Calculated properties

| Crystal | Symmetry | Case | Method | Remark | Surface energy [J/m2] | expt. |
|---|---|---|---|---|---|---|
| InGa2ScN4 | P3m1 | (11-20) surface, 8.4 Å film | PET-OMAD-S (machine-learned potential) | - | 1.38 | - |
| InGaN2 | P3m1 | (11-20) surface, 6.7 Å film | PBEsol | - | 1.38 | - |
| Ba2CuO3 | Immm | (001) surface, 12.9-Å-thick slab | PBE | - | 0.46 | - |
| Sr2MgB2O6 | C2/m | (100) surface, 7.9-Å-thick slab | PBEsol | - | 0.97 | - |
| GaAlNP | R3m | (11-20) surface, 3.5-Å-thick slab | PBE | - | 0.38 | - |
| Cu | Fm-3m | (111) surface, 12.4-Å-thick slab | PBEsol | - | 1.59 | Cu (Fm-3m): mean surface energy = 1.75 J/m² (in ultra high vacuum or helium) |
| VCoAg | Imm2 | (100) surface, 4.4 Å film | PBE | doubtful | 1.79 | - |
| AuCuSnBi | P3m1 | (11-20) surface, 4.4-Å-thick slab | PBE | - | 0.46 | - |
| gamma-CuTi-type TiAg | - | (100) surface, 8.6-Å-thick slab | RPBE | doubtful: it includes the strain energy of another functional's geometry | 1.50 | - |
| GaAl3N4 | P3m1 | (11-20) surface, 6.3 Å film | PBEsol | - | 2.26 | - |
| Ti3Ag | Pm-3m | (111) surface, 11.7-Å-thick slab | PBE | doubtful: it includes the strain energy of another functional's geometry | 1.68 | - |
| SrAlGe | P-6m2 | (11-20) surface, 4.3-Å-thick slab | r2SCAN | doubtful: it includes the strain energy of another functional's geometry | 0.89 | - |
| GaAl2Sb2As | Imm2 | (100) surface, 6.4 Å film | PBE+D3 | doubtful: it includes the strain energy of another functional's geometry | 0.76 | - |
| defect stannite ZnIn2Se4 | - | (101) surface, 15.3-Å-thick slab | PBE+D3 | doubtful: it includes the strain energy of another functional's geometry | 0.61 | - |
| BeGePAs | R3m | (11-20) surface, 7.6 Å film | MACE-MPA-0 (machine-learned potential) | - | 0.62 | - |
| rock-salt HfN | Fm-3m | (001) surface, 11.4-Å-thick slab | PBEsol | doubtful: it includes the strain energy of another functional's geometry | 1.68 | - |
| Ga2Al3P2As3 | Cm | (010) surface, 7.9-Å-thick slab | PBEsol | - | 0.81 | - |
| NiCo2SiGe | P3m1 | (11-20) surface, 7.6-Å-thick slab | PET-OMat-S (machine-learned potential) | - | 1.67 | - |
| B31 NiSi | - | (001) surface, 14.1-Å-thick slab | PBE | - | 1.88 | - |
| CdSnP2 | R3m | (11-20) surface, 8.5-Å-thick slab | PBE | - | 0.44 | - |
| ordered AlP0.5As0.5 | R3m | (11-20) surface, 9.9-Å-thick slab | LDA | doubtful: it includes the strain energy of another functional's geometry | 0.96 | - |
| L12 Fe3Pt | - | (111) surface, 6.5-Å-thick slab | PBE | - | 1.92 | - |
| InCu3O2 | R-3m | (0001) surface, 13.0-Å-thick slab | SevenNet-0 (machine-learned potential) | - | 0.25 | - |
| Ti2CN | R-3m | (11-20) surface, 6.0-Å-thick slab | PBEsol | - | 3.48 | - |
| BaHfN2 | R3m | (11-20) surface, 5.5-Å-thick slab | optB88-vdW | - | 1.14 | - |
| C40 TaSi2 | P6422 | (0001) surface, 13.1 Å film | vdW-DF2 | doubtful: it includes the strain energy of another functional's geometry | 1.87 | - |
| PtPb4 | Ccce | (001) surface, 13.4-Å-thick slab | PET-OMAD-S (machine-learned potential) | - | 0.59 | - |
| BiPO4 | Cmcm | (001) surface, 10.8-Å-thick slab | r2SCAN | - | 0.41 | - |
| wurtzite ZnSe | P63mc | (10-10) surface, 14.0 Å film | PBEsol+D3(BJ) | doubtful: it includes the strain energy of another functional's geometry | 0.68 | ZnSe (F-43m): surface energy = 0.6 J/m² ((110) face, fracture energy, fracture experiments) |
| Cs2PtC2 | P-3m1 | (11-20) surface, 5.6-Å-thick slab | SevenNet-l3i5 (machine-learned potential) | - | 0.02 | - |
| MoSi2-type Au2Al | - | (001) surface, 13.1-Å-thick slab | LDA | doubtful: it includes the strain energy of another functional's geometry | 1.68 | - |
| CuTiSn | P63mc | (10-10) surface, 11.5 Å film | PET-OMat-S (machine-learned potential) | - | 1.36 | - |